Calculated properties

r2SCAN meta-GGA predicts that dhcp La (P63/mmc) has a compression modulus of 23 GPa. As measured, it has a bulk modulus of 24.8 GPa.
HSE06 hybrid DFT gives PdNa$_2$F$_5$ (C2/m, monoclinic) a computed lowest direct bandgap of 3.02 eV.